DFT results

When HMe-amd adsorbed on Ni(111) (HMe-amd: N,N'-dimethylacetamidine) is calculated with rev-vdW-DF2 (remark: this method missed its lab check), the adsorption energy (negative if bound) is -1.62 eV and the formation energy (against CH4(g), NH3(g) and H2(g)) is 2.92 eV. When the reaction O-[C4H12NSi]* + Hf(NMe2)4 → O-Hf(NMe2)3* + [C4H12NSi]NMe2 (Hf(NMe2)4 = tetrakis(dimethylamido)hafnium) at a full inhibitor layer of bis(dimethylamino)dimethylsilane (bound by SiMe2(NMe2)2 + H* → SiC4H12N* + C2H7N; 1.4 per nm²), less one molecule per cell, on Cu2O(100) with 5.6×10¹⁴ cm⁻² bridging OH (copper native oxide model) (1.43 nm² cell, gas at 10 Pa) is calculated with transition-state theory on HSE06-D3(BJ)//r2SCAN+rVV10 (remark: not checked against measurements; with estimated vibrations), the log10 of the net rate per site in s⁻¹, ignoring competing reactions (150 °C) is -11.1, the log10 of the net rate per site in s⁻¹, ignoring competing reactions (250 °C) is -9.7 and the log10 of the net rate per site in s⁻¹, ignoring competing reactions (350 °C) is -9.0. When the step in which adsorbed CHCHCHCHCHO and adsorbed O react to give adsorbed CHCHCCHCHO and adsorbed OH on Cu(111) is calculated with RPBE//rev-vdW-DF2 (remark: not checked against measurements), the reaction energy (each species adsorbed separately) is -0.10 eV. When gaseous GeMeI (name: iodo(methyl)germanium) is calculated with ωB97M-V//ωB97X-D3(BJ) (remark: not checked against measurements; probably a little low, as the bonds to iodine come out too short), the vertical electron affinity is 1.05 eV and the anion vertical detachment energy is 1.35 eV. When a single Ru adatom on Co(0001) with Zr in a quarter of its top layer is calculated with transition-state theory on RPBE (remark: not checked against measurements; the added element's arrangement is assumed), the rate per path of hopping in the easiest direction (25 °C) is 0.077 s⁻¹, the rate per path of hopping in the easiest direction (100 °C) is 47 s⁻¹, the rate per path of hopping in the easiest direction (250 °C) is 71000 s⁻¹ and the rate per path of hopping in the easiest direction (400 °C) is 4.1e+06 s⁻¹. We ran a collision-limit estimate on ωB97M(2)//PBE0-D3(BJ) on the gas-phase reaction Ni(C5Me5)2 → Ni(C5Me5) + C5Me5 (remark: not checked against measurements; a ground state's spin is unsure) and found that its log10 of an upper bound on the high-pressure rate constant in s⁻¹ (200 °C) is -20.4, its log10 of an upper bound on the high-pressure rate constant in s⁻¹ (300 °C) is -13.0 and its log10 of an upper bound on the high-pressure rate constant in s⁻¹ (400 °C) is -7.8. When LuRhIn (Pnma) (r2SCAN structure, axes b < a < c) is calculated with r2SCAN + Boltzmann transport with a constant mean free path (remark: not checked against measurements), the transverse orbital magnetoresistance Δρ/ρ (averaged over three axes, with field times mean free path at 100 T nm) is 1.9 %, the transverse orbital magnetoresistance Δρ/ρ (averaged over three axes, with field times mean free path at 1000 T nm) is 47 %, the longitudinal orbital magnetoresistance Δρ/ρ (averaged over three axes, with field times mean free path at 100 T nm) is 1.1 % and the longitudinal orbital magnetoresistance Δρ/ρ (averaged over three axes, with field times mean free path at 1000 T nm) is 23 %. We ran CCSD(T)//ωB97X-D3(BJ) on the gas-phase dissociative electron attachment e⁻ + SiOFBr → SiOBr + F⁻ (remark: not checked against measurements) and found that its thermochemical threshold energy at 0 K is 2.75 eV.